r²SCAN + T-matrix and Boltzmann transport predicts that a Sb dopant on a Ga site in alpha-Ga2O3 in R-3c, no. 167 (+2 charge state, 1 × 10²⁰ defects per cm³, excluding scattering by free carriers, isotropic average) (remark: this method missed its lab check on dopants that give free carriers; the defect's scattering is probably a little low) has a LTC at 300 K with the defect modelled solely by changes in interatomic force constants of 15.5 W/(m·K).
r²SCAN + T-matrix and Boltzmann transport gives a Br dopant on a C site in 4H-SiC (polytype 4H, site C_h, q = +3, carrier scattering excluded, direction-averaged) (remark: this method missed its lab check on dopants that give free carriers; the defect's scattering is probably a little low) a κ_lat(300 K) at a defect concentration of 1×10¹⁷ cm⁻³ of 426 W/(m·K), a k_L (300 K, defect conc. 1e18 cm⁻³) of 403 W/(m·K), a lattice thermal conductivity κ_l (300 K, 1e19 defects/cm³) of 314 W/(m·K) and a lattice contribution to the thermal conductivity at 300 K with 1 × 10²⁰ defects per cm³ of 166 W/(m·K).
PBEsol (partly with r²SCAN force constants) + T-matrix and Boltzmann transport predicts that a Hf dopant on a Ga site in GaP (charge state +1, free-carrier scattering neglected) (remark: the same calculation in r2SCAN missed its lab check on dopants that give free carriers; the defect's scattering is probably a little low; from a small supercell, whose images affect the defect strongly) has a κ_lat(300 K) at a defect concentration of 1×10¹⁷ cm⁻³ of 95.2 W/(m·K), a k_L (300 K, defect conc. 1e18 cm⁻³) of 84.8 W/(m·K), a lattice thermal conductivity κ_l (300 K, 1e19 defects/cm³) of 57.5 W/(m·K), a lattice contribution to the thermal conductivity at 300 K with 1 × 10²⁰ defects per cm³ of 28.5 W/(m·K) and a lattice part of the thermal conductivity at 300 K with 1 × 10²¹ defects per cm³ of 11.1 W/(m·K).
r²SCAN + T-matrix and Boltzmann transport predicts that an As dopant on an In site in rhombohedral ZnInGaO4 in R3m, no. 160 (ordered approximant, 1e20 defects/cc, each with charge +2, excl. free-carrier scattering, directional avg.) (remark: this method missed its lab check on dopants that give free carriers; the defect's scattering is probably a little low; the real, disordered material conducts heat much less well) has a LTC at 300 K with the defect modelled solely by changes in interatomic force constants of 21.7 W/(m·K).
r²SCAN + T-matrix and Boltzmann transport predicts that a H dopant on a N site in β-Si3N4 (N(2c) site on the threefold axis, neutral, off-center H, directionally averaged) (remark: this method missed its lab check; this method makes the pure crystal's conductivity far too high; rough, as an atom is too loosely held to be harmonic) has a κ_lat(300 K) at a defect concentration of 1×10¹⁷ cm⁻³ of 204 W/(m·K), a k_L (300 K, defect conc. 1e18 cm⁻³) of 199 W/(m·K), a lattice thermal conductivity κ_l (300 K, 1e19 defects/cm³) of 162 W/(m·K) and a lattice contribution to the thermal conductivity at 300 K with 1 × 10²⁰ defects per cm³ of 75.8 W/(m·K).
r²SCAN + T-matrix and Boltzmann transport gives Bi on Ga's site in wurtzite GaN in P63mc (neutral, averaged over directions) (remark: this method missed its lab check) a κ_lat(300 K) at a defect concentration of 1×10¹⁷ cm⁻³ of 238 W/(m·K), a k_L (300 K, defect conc. 1e18 cm⁻³) of 222 W/(m·K), a lattice thermal conductivity κ_l (300 K, 1e19 defects/cm³) of 171 W/(m·K) and a lattice contribution to the thermal conductivity at 300 K with 1 × 10²⁰ defects per cm³ of 79.6 W/(m·K).
HSE06 (partly with r²SCAN force constants) + T-matrix and Boltzmann transport gives a Co dopant on an In site in bixbyite In2O3 (In site with S6 symmetry, neutral charge state, defect concentration 1 × 10²⁰ cm⁻³) (remark: the same calculation in r2SCAN missed its lab check) a phonon thermal conductivity at 300 K with mean free paths limited to 20 nm by boundary scattering of 3.63 W/(m·K), a phonon thermal conductivity at 300 K with mean free paths limited to 100 nm by boundary scattering of 5.96 W/(m·K) and a phonon thermal conductivity at 300 K with mean free paths limited to 1000 nm by boundary scattering of 9.86 W/(m·K).
r²SCAN + T-matrix and Boltzmann transport gives a Mn dopant on an In site in InP (charge state -1, 5 unpaired electrons, free-carrier scattering neglected, defect concentration 1 × 10²⁰ cm⁻³) (remark: this method missed its lab check on dopants that give free carriers; leaves out scattering by the defect's spin or reorientation; the change in the bonds probably reaches beyond the atoms calculated) a lattice thermal conductivity κ_L at 300 K in the mass-only approximation for defect scattering of 41.4 W/(m·K).
r²SCAN + T-matrix and Boltzmann transport gives a Br dopant on an As site in GaAs (N_defect = 1e20 cm^-3, charge state +2, free-carrier scattering omitted) (remark: this method missed its lab check on dopants that give free carriers) a lattice thermal conductivity κ_L at 300 K in the mass-only approximation for defect scattering of 42.5 W/(m·K).
r²SCAN + T-matrix and Boltzmann transport predicts that a Pt dopant on an Al site in AlN (1×10^20 uncharged defects per cm³, each with 3 unpaired electrons, mean over directions) (remark: this method missed its lab check; leaves out scattering by the defect's spin or reorientation) has a phonon thermal conductivity at 300 K with mean free paths limited to 20 nm by boundary scattering of 29.5 W/(m·K), a phonon thermal conductivity at 300 K with mean free paths limited to 100 nm by boundary scattering of 62.7 W/(m·K) and a phonon thermal conductivity at 300 K with mean free paths limited to 1000 nm by boundary scattering of 95.5 W/(m·K).
PBEsol (partly with r²SCAN force constants) + T-matrix and Boltzmann transport predicts that a P dopant on an O site in MgO (charge state -1, free-carrier scattering neglected) (remark: the same calculation in r2SCAN missed its lab check on dopants that give free carriers; the defect's scattering is probably a little low) has a κ_lat(300 K) at a defect concentration of 1×10¹⁷ cm⁻³ of 54.2 W/(m·K), a k_L (300 K, defect conc. 1e18 cm⁻³) of 53.9 W/(m·K), a lattice thermal conductivity κ_l (300 K, 1e19 defects/cm³) of 51.1 W/(m·K), a lattice contribution to the thermal conductivity at 300 K with 1 × 10²⁰ defects per cm³ of 38.0 W/(m·K) and a lattice part of the thermal conductivity at 300 K with 1 × 10²¹ defects per cm³ of 19.5 W/(m·K).
r²SCAN + T-matrix and Boltzmann transport predicts that a Si dopant on an O site in α-Al2O3 in R-3c, no. 167 (defect charge +4, off-center Si resembling an interstitial next to a vacancy, scattering by free carriers excluded, mean over crystal directions) (remark: this method missed its lab check on dopants that give free carriers; the defect's scattering is probably a little low) has a κ_lat(300 K) at a defect concentration of 1×10¹⁷ cm⁻³ of 39.5 W/(m·K), a k_L (300 K, defect conc. 1e18 cm⁻³) of 39.2 W/(m·K), a lattice thermal conductivity κ_l (300 K, 1e19 defects/cm³) of 36.7 W/(m·K), a lattice contribution to the thermal conductivity at 300 K with 1 × 10²⁰ defects per cm³ of 25.2 W/(m·K) and a lattice part of the thermal conductivity at 300 K with 1 × 10²¹ defects per cm³ of 11.6 W/(m·K).